First-principles data

crystal & symmetry & case & method & remark & dissolution energy neglecting zero-point vibrations [eV] \\
\hline
tetragonal Al$_3$Ru$_2$ & I4/mmm, tetragonal & carbon interstitial, energetically preferred site, surrounded by 2 Al and 4 Ru, C chemical potential from diamond & RPBE on rescaled r2SCAN geometries & not checked against measurements & 1.64 \\